monoclinic AuSe (C2/m, No. 12) / r2SCAN+D4 / barrier to sliding 4.88 meV/Å² / barrier to sliding, at the harder gap if there are two 4.88 meV/Å²
ZIF built from Cd nodes and linkers having Cl in position 2 and N in positions 4 and 5 / PBE-D4 / stiffness under even strain 6.68 GPa / static permittivity 2.16 / density 1.02 g/cm³